Computed values

* triclinic C4H12O6P2 (space group P-1, triclinic): r2SCAN+rVV10 computed band gap Eg 6.86 eV
* orthorhombic AuBaFS (space group Cmme, orthorhombic): DFT (r2SCAN) mean Ba Bader volume 24.4 Å³, mean Au Bader volume 23.2 Å³, mean S Bader volume 26.6 Å³, mean F Bader volume 14.9 Å³
* tetragonal As3La2PPt4 (space group P-4m2, tetragonal): DFT (r2SCAN) cell volume per atom 19.4 Å3/atom
* Nd3VO4Se3 (space group Pm): DFT (r2SCAN) NV (300 K) 3e+20 cm^-3, energy offset ΔE to the next same-spin valence band 0.39 eV, absolute VBM↑–VBM↓ separation 0.83 eV
* Sr2Mg3Pd2 (space group C2/m): DFT (r2SCAN) reflectance (λ = 450 nm) 50 %, reflectance (λ = 550 nm) 64 %, reflectance (λ = 633 nm) 72 %, reflectance (λ = 650 nm) 73 %
* tetragonal Al4NiSi2Sr (space group P4/mmm, tetragonal): DFT (r2SCAN) unscreened free-electron (Drude) plasma energy 3.50 eV, minimum Drude plasma frequency over polarization directions 3.12 eV, lowest plasmon energy ħω_pl 15.21 eV, solar absorptance αs (opaque) 48 %, T_vis of a 10 nm film 18 %, hyperbolic window width 0.00 eV
* rhombohedral BaBiBrCa (space group R-3m, rhombohedral): r2SCAN+rVV10 Ca–Bi nearest-neighbor distance 3.19 Å, Ba–Br nearest-neighbor distance 3.26 Å
* CaPt4Ge2 (space group P42/mnm): DFT (r2SCAN) computed band gap Eg 0.00 eV